crystal	space group	functional	result
Ca₂NaScTe₄	P2/m, monoclinic	r2SCAN+rVV10 shifted to the HSE06 gap	theoretical onset above band gap 1.02 eV; onset of direct absorption at 10 per μm 2.52 eV; direct absorption at 589 nm 0.77 per μm; efficiency of an ideal solar cell 0.5 μm thick by direct absorption 17.6 %
CaMg₁₂Zn₅	Immm, orthorhombic	r²SCAN	mean Bader charge (Ca) 1.13 e; mean Bader charge (Mg) 0.93 e; mean Bader charge (Zn) -2.37 e
KCuGaF6	P21/c	r²SCAN	formation energy -2.6 eV per atom
Al₄MnSe₈Zn	C2, monoclinic	r²SCAN	mean Bader basin volume (Zn) 14.9 Å³; mean Bader basin volume (Mn) 15.2 Å³; mean Bader basin volume (Al) 6.3 Å³; mean Bader basin volume (Se) 36.2 Å³